{"compound": "(2×1)-O/W(110) with 1/2 ML of O at 3-fold sites", "system": "reaction Ru(EtCp)2 → C14H17Ru* + H* (by C-H scission, on the surface's metal atoms; Ru(EtCp)2 = bis(ethylcyclopentadienyl)ruthenium) at a full inhibitor layer of aniline (bound by aniline → C6H6N* + ½ H2; 3.5 per nm²), less one molecule per cell,, 1.70 nm² surface unit cell", "method": "r2SCAN+rVV10", "QTAIM charge of the reacting W atom at the transition state [e]": 0.67, "QTAIM charge of the reacting C atom at the transition state [e]": -0.26, "QTAIM charge of the reacting H atom at the transition state [e]": -0.17}
{"compound": "bare (001) surface of tetragonal β-Mo2N-type W2N", "system": "reaction Ru(EtCp)2 → C14H17Ru* + H* (by C-H scission, on the surface's metal atoms; Ru(EtCp)2 = bis(ethylcyclopentadienyl)ruthenium) at a full inhibitor layer of (dimethylamino)trimethylsilane (bound by SiMe3(NMe2) → SiC5H14N* + ½ H2; 2.0 per nm²), less one molecule per cell,, 1.46 nm² surface unit cell", "method": "r2SCAN+rVV10", "remark": "an unconfirmed saddle; its electronic state is in doubt; the slab has a lower form", "QTAIM charge of the reacting W atom at the transition state [e]": 1.12, "QTAIM charge of the reacting C atom at the transition state [e]": -0.22, "QTAIM charge of the reacting H atom at the transition state [e]": -0.14}
{"compound": "bare W-terminated (0001) WC", "system": "reaction Ru(tmm)(CO)3 → Ru(tmm)(CO)2* + CO* (Ru(tmm)(CO)3 = tricarbonyl(trimethylenemethane)ruthenium) at a full inhibitor layer of aniline (bound by aniline → C6H6N* + ½ H2; 3.4 per nm²), less one molecule per cell,, 0.88 nm² surface unit cell", "method": "r2SCAN+rVV10", "remark": "a spectator ligand has slipped on or left its metal; the layer has a lower form", "QTAIM charge of the reacting W atom at the transition state [e]": 1.30, "QTAIM charge of the reacting Ru atom at the transition state [e]": 0.90, "QTAIM charge of the reacting C atom at the transition state [e]": -0.35}